Calculated properties

We ran r2SCAN on TiV3O8 (space group P2/m) (+1% biaxial strain in the (001) plane, other dimensions held) and found that its magnetic moment is 0.2 μB per atom. When rhombohedral germanium selenide is calculated with MACE-MPA-0 (machine-learned potential), the elastic constant C44 is 16.32 GPa, the Poisson's ratio (Hill average) is 0.287, the longitudinal speed of sound in a polycrystal is 3.057 km/s, the transverse speed of sound in a polycrystal is 1.672 km/s and the elastic Debye temperature is 193.8 K. When scandium zirconium silicide (ScZr3Si4) (space group Imm2, #44) (ε_biax = +2% in the (001) plane) is calculated with LDA, the density of states within about 0.2 eV of the Fermi level is 0.494 states/eV per atom. We ran PBE on Pb5S2Se3 (space group R-3m, #166) (+1.5% strain along [11-20], no Poisson relaxation) and found that its energy relative to the unstrained cell is 1.603 meV/atom and its uniaxial stress, positive in tension is 1.213 GPa. When lanthanum scandium hafnium oxide (LaScHf2O7) (space group Immm, #71) (C2 atomic arrangement with 67% mixed pairs) is calculated with HSE06 (remark: doubtful: the cells may differ in a second way, such as a distortion that only some of them made, so their differences needn't come from the stated change), the theoretical band gap is 5.0 eV. We ran PBEsol on InGaSc2N4 (space group P3m1) (P3m1 order with 40% unlike pairs) and found that its volume is 14 Å³ per atom. When SSeSn (space group Cm, #8) (ε_biax = +2.4% in the (100) plane) is calculated with PET-OMAD-S+D3(BJ) (machine-learned potential), the energy relative to the unstrained cell is 5.852 meV/atom and the mean in-plane stress, positive in tension is 1.652 GPa. When chromium iron chloride (CrFeCl4) (space group Cm, #8) (ε_biax = -2.4% in the (001) plane) is calculated with LDA, the magnetic moment is 1.3 μB per atom. We ran PBE on strontium titanate (SrTiO3) (space group R3m, #160) (remark: doubtful) and found that its hole mass (harmonic mean over directions) is 1.206 m_e. We ran PET-OMat-S (machine-learned potential) on iron cobalt boride (FeCoB2) (space group Pmc2_1, #26) (ε_biax = -1.2% in the (001) plane) and found that its energy relative to the unstrained cell is 3.361 meV/atom and its mean in-plane stress, positive in tension is -5.763 GPa. We ran HSE06 on sodium antimonide (NaSb) (space group F-43m, #216) and found that its theoretical band gap is 0.0 eV. As measured, NaSb (P21/c) has a band gap of 0.82 eV. We ran MACE-MPA-0 (machine-learned potential) on B2 AlPd and found that its volume is 14 Å³ per atom. When potassium manganese cobalt fluoride (K2MnCoF6) (space group P4/mmm, #123) is calculated with PBEsol (remark: not the ground state), the bulk modulus is 74 GPa. We ran PBEsol on C2GeSi2Sn (space group Cm, #8) (uniaxially strained by -2% along [001]) and found that its longest distance from Si to its first shell of neighbours is 2.001 Å and its mean transverse strain is 0.758 %. We ran LDA (VWN) on a two-dimensional structure of titanium vanadium oxide (TiVO4) (in-plane strain: +0.8%, biaxial) and found that its density of states within about 0.2 eV of the Fermi level is 0.592 states/eV per atom, its spin polarisation near the Fermi level is 98.78 % and its largest spin moment on one atom is 0.826 μB. When intermetallic NdSn2Pb (space group P4/mmm, #123) is calculated with LAK, the magnetic moment is 0.9 μB per atom. When HgZn2Sn (space group F-43m) (at 4 GPa) is calculated with PBE (remark: doubtful), the density of states within about 0.2 eV of the Fermi level is 0.345 states/eV per atom. We ran PBE on Hf2TiSe6 (space group Immm) and found that its density of states within about 0.2 eV of the Fermi level is 0.529 states/eV per atom, its spin polarisation near the Fermi level is 62.42 % and its largest spin moment on one atom is 0.571 μB. We ran PET-OMat-S (machine-learned potential) on La2RuTiO6 (space group R-3) and found that its elastic constant C44 is 74.50 GPa, its Poisson's ratio (Hill average) is 0.348, its longitudinal speed of sound in a polycrystal is 6.109 km/s, its transverse speed of sound in a polycrystal is 2.951 km/s and its elastic Debye temperature is 426.2 K. We ran PBEsol on intermetallic AgAuSn (space group I4/mmm, #139) (uniaxially strained by +3% along [110]) and found that its lattice constant a is 4.160 Å, its lattice constant c is 13.83 Å, its density is 11.76 g/cm³, its mean distance to the nearest neighbour is 2.759 Å, its shortest distance from Ag to its first shell of neighbours is 2.844 Å and its longest distance from Ag to its first shell of neighbours is 3.070 Å. When InScN2 (space group R3m) is calculated with PBE (remark: doubtful), the mean electronic relative permittivity is 7.607 and the long-wavelength refractive index (mean over directions) is 2.758. We ran PBE on titanium monoboride (TiB) (space group Pnma, #62) (ε_biax = +1% in the (100) plane) and found that its longest distance from Ti to its first shell of neighbours is 2.587 Å and its strain normal to the (100) plane is -0.472 %. When LiNaNbO6Ta (space group R3, #146) is calculated with PBEsol, the formation energy is -2.7 eV per atom. We ran r2SCAN on Cd2SSe (space group R-3m, #166) and found that its theoretical band gap is 0.2 eV. We ran MACE-MPA-0 (machine-learned potential) on cadmium zinc gallium oxide (CdZnGa4O8) (space group F-43m, #216) and found that its formation energy is -1.9 eV per atom. When niobium molybdenum oxide (NbMoO4) (space group C2/m, #12) (ε_biax = +1.2% in the (010) plane) is calculated with PBEsol, the volume is 11 Å³ per atom. We ran PBE+U on tantalum niobium vanadium oxide (TaNb2VO10) (space group Pm, #6) (at 3 GPa) and found that its hole mass (harmonic mean over directions) is 2.189 m_e. When a two-dimensional structure of tin monoxide (SnO) (in-plane strain: -0.8%, biaxial) is calculated with MACE-MPA-0 (machine-learned potential), the lowest optical phonon at the zone centre (negative if imaginary) is 77.79 cm⁻¹. We ran HSE06@PBE on a sheet of MoSeTe and found that its electron affinity is 3.5 eV. We ran PBEsol on Cd2SeTe (space group P3m1, #156) (-3% strain along [1-100], no Poisson relaxation) and found that its energy relative to the unstrained cell is 6.295 meV/atom and its uniaxial stress, positive in tension is -2.049 GPa. We ran PBE on potassium tantalum bismuth oxide (K3TaBi2O9) (space group P4/mmm, #123) (remark: doubtful) and found that its density of states within about 0.4 eV of the Fermi level is 0.186 states/eV per atom. When titanium molybdenum nitride (TiMoN2) (space group Pmm2, #25) (ε_biax = +1% in the (100) plane) is calculated with PBE, the theoretical band gap is 0.0 eV.